First-principles data

hybrid DFT (HSE06) run on a regular In-O bond near the interface of amorphous SiO2 on amorphous InGaZnO4, 1.8 Å into the amorphous InGaZnO4 from interface 1, total charge 0, reaction: among the atoms of In-O + HF, a step that breaks In-O, In-O, Zn-O, Zn-F, Zn-O and O-H and forms In-O, In-F, Zn-O, Zn-O and O-H (remark: one path at one site in one model; a more direct path may be much lower; may include a change elsewhere in the stack; not checked against measurements) finished: energy barrier from the initial state to the transition state = 1.04 eV, backward barrier = 1.18 eV